Computed values

* monoclinic AcCN2F [P2_1/m], B-for-C substitution, 1 out of 6: hybrid DFT (HSE06) lattice parameter a 5.513 Å, b-axis length 4.127 Å, unit-cell edge length c 6.694 Å, average of the 2 shortest interatomic distances from the doping site 1.326 Å, change in average atomic volume 0.540 %
* Ba3SrFe2O9 [P-3m1]: hybrid DFT (HSE06) (remark: not the ground state) calculated maximum bandgap in the neighbourhood of the Fermi energy 1.222 eV, calculated E_LUMO − E_HOMO 1.222 eV, maximum spin magnetic moment on a single atom 2.800 μ_B
* tetragonal Zr2AuGe2(100) slab [P4/mbm], d_slab = 10.2 Å: hybrid DFT (HSE06) work function 3.61 eV
* trigonal ordered InSe0.5S0.5 [P3m1], Te-for-Se substitution (site 2 of 3), 1 out of 9: PET-OMat-S (machine-learned potential) (remark: doubtful: it includes the strain energy of another functional's geometry) ΔE_sub 0.48 eV
* tetragonal AcZn2VN4(100) slab [I-42m], d_slab = 10.7 Å: DFT (r2SCAN) calculated Eg^dir 0.996 eV
* orthorhombic Fe3Ni2Pd3 [Cmmm]: optPBE-vdW net magnetic moment μ 1.34 μB per atom
* tetragonal BaNi2Sn2O7 [I4/mmm], neutral O monovacancy (6-fold site), 24 atoms per supercell, pure elements as reference: hybrid DFT (HSE06) (remark: not the ground state; doubtful: it includes the strain energy of another functional's geometry) energy of formation 4.30 eV
* KLi2SbSe4 [I-42m], (100) surface, 10.5 Å film: mBEEF calculated bandgap 2.04 eV
* orthorhombic Y4PtAl3 [Pmm2]: r2SCAN+SOC near-Fermi-level density of states (DOS, window half-width ≈ 0.4 eV) 0.762 states/eV per atom
* orthorhombic Ca4AuAgN2 [Amm2]: r2SCAN+D3(BJ)-ATM ΔEf -0.85 eV/atom
* orthorhombic Ag3PTe4 [Pmn2_1]: SOGGA (remark: doubtful: it includes the strain energy of another functional's geometry) ΔEf 0.13 eV/atom
* tetragonal Hg5S2Se2Te [I-4m2]: PET-MAD-S 1.6 (machine-learned potential) softest optical mode frequency at q = 0 (negative if unstable) 14.94 cm⁻¹